Computed values

1. Rh3Ir5Sb8Se6S2 (space group P1, No. 1): r²SCAN rigidity modulus 79 GPa, Young's modulus 199 GPa
2. In5Se2S4 (space group R-3m, No. 166): r2SCAN+rVV10 magnetic moment 0.00 μB per atom